Simulation summary

LaLuAl₂O₆ in I4̄2m by PBE => formation energy -3.21 eV/atom
LiInTa2N4 in I-4m2 by PET-MAD-S 1.6 (machine-learned potential) => formation energy -0.79 eV/atom
Ge7C in Pmn21 by LDA => formation energy 0.35 eV/atom
Nb₂IrCo in P4/mmm by MACE-MPA-0 (machine-learned potential) => formation energy -0.28 eV/atom